Calculated properties

1. RbTlTe [Pnma]: PET-MAD-S 1.6 (machine-learned potential) minimum optical phonon frequency ω_min at the Γ point (imaginary modes negative) 17.16 cm-1
2. Pb4SSe3 [Pmm2]: r²SCAN+rVV10 me* 0.16 m0
3. LiPdCd2 [Fm-3m, #225], 5 GPa: r2SCAN meta-GGA volume 16.2 A^3/atom
4. HfWO4 [Pc], +1% biaxial strain in the (001) plane, other dimensions held: DFT-LDA electronic density of states near the Fermi level (within about 0.4 eV) 0.335 states/eV per atom, E_strained − E_unstrained 3.834 meV atom⁻¹, ⟨σ∥⟩ (tension positive) 5.609 GPa